First-principles data

rev-vdW-DF2 predicts that Al(N(CH3)2)(Me-amd)* → Al(N(CH3)2)* + Me-amd* on the Al/Ru-terminated RuAl(110) surface (Me-amd: N,N'-dimethylacetamidinate) has a breaking Al-N bond distance at the TS of 2.41 Å, a magnitude of the TS imaginary frequency with the slab atoms held fixed of 86 cm-1, a q_Bader(ads) at the TS of 0.32 e and a zero-point vibrational energy correction to the forward reaction barrier of -0.04 eV.
rev-vdW-DF2 predicts that the reaction Al(Me-amd)(CH3)* → Al(CH3)* + Me-amd* on Al/Cu-terminated η2-CuAl(001) (axes b < c < a) (Me-amd: N,N'-dimethylacetamidinate) (remark: the saddle has no imaginary mode on a rigid slab) has a breaking Al-N bond distance at the TS of 3.34 Å and a zero-point vibrational energy correction to the forward reaction barrier of 0.01 eV.
rev-vdW-DF2 gives the reaction Al(N(CH3)2)2I* → Al(N(CH3)2)I* + N(CH3)2* on Al/Cu-terminated θ-CuAl2(101) a breaking Al-N bond distance at the TS of 2.97 Å, a magnitude of the TS imaginary frequency with the slab atoms held fixed of 77 cm-1, a q_Bader(ads) at the TS of -0.81 e and a zero-point vibrational energy correction to the forward reaction barrier of -0.06 eV.
rev-vdW-DF2 predicts that the reaction AlH3(N(CH3)3)* → AlH3* + N(CH3)3* on Al-terminated Al3Ta(110) precovered with 17.2 Al per nm² (surface cell area 1.4 nm²) has a breaking Al-N bond distance at the TS of 3.31 Å, a magnitude of the TS imaginary frequency with the slab atoms held fixed of 8 cm-1, a q_Bader(ads) at the TS of -0.96 e and a zero-point vibrational energy correction to the forward reaction barrier of -0.08 eV.